## gas-phase dissociation Te(SiMe3)F → Te(SiMe3) + F
r2SCAN-D4//ωB97X-D3(BJ) results
remark: not checked against measurements
BDE at 0 K: 3.40 eV

## amorphous SiO2 with 4.1 OH/nm², reaction [C7H17NO2Si]H* + MoCl5 → [C7H17NO2Si]MoCl4* + HCl at a full inhibitor layer of (3-aminopropyl)triethoxysilane (bound by APTES + H* → SiC7H18NO2* + C2H6O; 1.4 per nm²), 1.45 nm² supercell
optB88-vdW//r2SCAN+rVV10 results
remark: not checked against measurements; one patch of a glass that a learned potential made; the slab has a lower form
adsorbed-product state energy with respect to the isolated reactants: -0.71 eV

## Si3N4 (P6_3/m), β-Si3N4 type, (10-10) biaxial tension with equal in-plane strains, zero stress along the plane normal
r²SCAN results
elastic strain energy per atom under a biaxial strain of 0.8%: 2.1 meV atom⁻¹
elastic strain energy per atom under a biaxial strain of 2%: 12.7 meV atom⁻¹
elastic strain energy per atom under a biaxial strain of 4%: 49.3 meV atom⁻¹
elastic strain energy per atom under a biaxial strain of 6%: 107.3 meV atom⁻¹
elastic strain energy per atom under a biaxial strain of 8%: 183.9 meV atom⁻¹
elastic strain energy per atom under a biaxial strain of 10%: 276.6 meV atom⁻¹

## one Hf atom filling a single Mo vacancy 4.1 Å beneath the Si-terminated (110) facet of Mo3Si
rev-vdW-DF2 results
remark: this method missed its lab check on pure metals
formation energy of substitutional Hf on the Mo site (referenced to the elemental solids): -0.15 eV

## bare Si(100), with buckled dimers (p(2×2)), O atom (bonded to C) of intact adsorbed CO, coverage 0.85 per nm²
PBEsol ΔSCF on r2SCAN+rVV10 geometries results
remark: less sure, as electrons probably drifted into a level that the hole pulls down
O 1s core-level binding energy (CLBE, from the surface's pre-adsorption vacuum level, aligned to one measured peak): 538.37 eV

## aqueous cleavage of the Si-O bond of SiF3-OB(OH)3⁻ (a cluster model of borosilicate glass) by water, in neat water with 3 additional explicit waters, associative route
r2SCAN-D4/SMD//B3LYP-D4 results
remark: this method missed its lab check; rough, as its top isn't a saddle
maximum Gibbs energy rise from the reactants or any minimum to a later transition state at 25 °C: 24.1 kJ/mol
log10 of the Eyring rate constant per bond (s⁻¹) in pure water at 25 °C: 8.6

## CuBe (Pm-3m)
PBEsol results
lattice parameter a: 2.6633 Å
experiment: a = 2.702 Å (γ, B2)

## Ti_Mo defect in a free-standing 2H-MoS2 monolayer
rev-vdW-DF2 results
remark: not checked against measurements
E_form (neutral, hcp Ti and bcc Mo references): -0.04 eV